Calculated properties

We ran TASK on a CdCl₆IrRb(11-20) slab (P312, trigonal) (9.8 Å thick) and found that its electron affinity is 4.85 eV.

We ran vdW-DF3-opt1 on a MgSe₃Zn₂(100) slab (I-4m2, tetragonal) (10.1 Å thick) and found that its electron affinity is 4.09 eV.

When the (010) surface of CuCdAlS3 (Cm) (7.6 Å film) is calculated with DFT-HSE06, the electron affinity is 3.48 eV.

We ran PBEsol+D3(BJ) on a 2D slab of AsClSe (P2₁/m, monoclinic) (layer count 1) and found that its electron affinity is 4.50 eV.

We ran DFT-PBEsol on a (010) slab of LaNbO₄ (lanthanum orthoniobate) (P2/c, monoclinic) (5.7 Å thick) and found that its electron affinity is 2.68 eV.

When a Li₂NbO₃(010) slab (C2/m, monoclinic) (8.8 Å thick) is calculated with BEEF-vdW, the electron affinity is 3.21 eV.

When an ordered PbS₀.₈Se₀.₂(001) slab (I4/m, tetragonal) (11.9 Å thick) is calculated with DFT-r2SCAN, the electron affinity is 2.93 eV.

We ran DFT-HSE06 on a 2D slab of Bi₂Te₃ (bismuth(III) telluride) and found that its electron affinity is 4.10 eV.

We ran DFT-HSE06 on a corundum-type titanium sesquioxide(11-20) slab (R-3c, rhombohedral) (10.1 Å thick) (remark: doubtful: this k-mesh is coarse for a metal) and found that its electron affinity is 3.31 eV.

When the (11-20) surface of MgPb4S2Se3 (R3m) (4.2 Å film) is calculated with DFT-PBEsol (remark: doubtful: the cells may differ in a second way, such as a distortion that only some of them made, so their differences needn't come from the stated change), the electron affinity is 3.05 eV.

When a 2D slab of Ga₃SSeTe is calculated with DFT-r2SCAN (remark: doubtful), the electron affinity is 3.59 eV.

When the (100) surface of LiFeCl4 (I-4) (11.1 Å film) is calculated with SCAN+rVV10, the electron affinity is 6.42 eV.

We ran HISS on a (111)-oriented slab of Br₆Rb₂Zr (film thickness ~12 Å, plane indexed on the ordered lattice, K replacing the outermost Rb atoms) and found that its electron affinity is 3.21 eV.

We ran HSE12 on a 2D slab of AgGaP₂Se₆ (P-31c, trigonal) (2-layer) and found that its electron affinity is 4.24 eV.

We ran r2SCAN+D3(BJ) on the (010) surface of BaSnS3 (Pnma) (5.9 Å film) and found that its electron affinity is 3.58 eV.

When a Br₄HgTl₂(001) slab (C2/m, monoclinic) (22.2 Å thick) is calculated with DFT (LDA), the electron affinity is 3.94 eV.

When a F₂Ra₂Te(100) slab (I4/mmm, tetragonal) (8.9 Å thick) is calculated with DFT-PBEsol, the electron affinity is 1.89 eV.

We ran DFT-HSE06 on a MnO₈Sb₂V(010) slab (Cmmm, orthorhombic) (9.8 Å thick) (remark: doubtful) and found that its electron affinity is 5.36 eV.

When the (001) surface of LiMgCl2Br (P21/m) (9.0 Å film) is calculated with DFT-HSE06, the electron affinity is 2.69 eV.

We ran DFT-PBEsol on a Ba₂F₆Mg(100) slab (I4/mmm, tetragonal) (4.0 Å thick) and found that its electron affinity is 1.47 eV.

We ran HSEsol on a Be₂MgP₂(11-20) slab (P-3m1, trigonal) (5.4 Å thick) and found that its electron affinity is 4.41 eV.

We ran DFT-HSE06 on a (11-20)-oriented slab of AsCuSr (ca. 8 Å thick, in the ordered crystal's own setting) (remark: doubtful: this k-mesh is coarse for a metal) and found that its electron affinity is 2.67 eV.

We ran MVS on the (010) surface of Rb2Cu2ZrS4 (C2/m) (7.6 Å film) and found that its electron affinity is 2.35 eV.

We ran SG4 on a Ba₂MgO₃(001) slab (C2/c, monoclinic) (6.2 Å thick) and found that its electron affinity is 1.43 eV.

We ran DFT-HSE06 on an AlP₃(11-20) slab (R-3m, rhombohedral) (10.6 Å thick) and found that its electron affinity is 4.96 eV.

When a Cd₃S₂Te(010) slab (Imm2, orthorhombic) (19.3 Å thick) is calculated with DFT-HSE06, the electron affinity is 4.10 eV.

When a (001) slab of TlPO₃ (thallium(I) metaphosphate) (P2₁/c, monoclinic) (18.1 Å thick) is calculated with N12, the electron affinity is 2.27 eV.

When a sheet of NiO2 (P63mc) (2 layers) is calculated with r2SCAN+D3(BJ), the electron affinity is 7.02 eV.

When the (11-20) surface of CuPt-ordered Ga2PAs (R3m) (7.8 Å film) is calculated with DFT-PBEsol, the electron affinity is 4.13 eV.

When a 2D slab of AsS₆Sb₃ (P2₁/m, monoclinic) (2-layer) is calculated with rVV10, the electron affinity is 4.83 eV.

When a Ge₃Se₂Sn₂Te₃(11-20) slab (R3m, rhombohedral) (8.3 Å thick) is calculated with DFT-r2SCAN, the electron affinity is 4.03 eV.

We ran DFT-HSE06 on a (11-20)-oriented slab of BaF₆Mo (film thickness ~11 Å, plane indexed on the ordered lattice, Cl replacing the outermost F atoms) and found that its electron affinity is 6.68 eV.